Pb3HgTe4 [P-1], P-1-type ordering / GGA-PBEsol (remark: doubtful: a label or description may not fit the structure that was computed) / energy relative to the C2/m order: 0.076 meV/atom
HfPtSe4 [P1], Cm order with 67% unlike pairs / r²SCAN+D3(BJ) / energy relative to the C2/m order: 38.86 meV/atom
TaNb2MoC4 [P-1], P-1 order / HSE (remark: doubtful: it includes the strain energy of another functional's geometry) / energy relative to the C2/m order: -10.21 meV/atom
Ta2SnS6 [P1], Cm-type ordering / HSE06+D3(BJ) (remark: doubtful: it includes the strain energy of another functional's geometry) / energy relative to the C2/m order: 1.952 meV/atom
Hf3PtSe8 [P1], Cm order / BEEF-vdW (remark: doubtful: it includes the strain energy of another functional's geometry) / energy relative to the C2/m order: -0.106 meV/atom
MnFeCo3Ni3 [Cccm] / GGA-PBEsol / energy relative to the C2/m order: 3.469 meV/atom / Poisson's ratio (Hill average): 0.263 / longitudinal speed of sound in a polycrystal: 6.031 km/s / transverse speed of sound in a polycrystal: 3.420 km/s / elastic Debye temperature: 515.6 K
V2MoSe6 [P1], P1-type ordering / BEEF-vdW (remark: doubtful: it includes the strain energy of another functional's geometry) / energy relative to the C2/m order: 4.560 meV/atom
ScICl [P-1] / r²SCAN+D3(BJ) (remark: doubtful: it includes the strain energy of another functional's geometry) / energy relative to the C2/m order: -0.152 meV/atom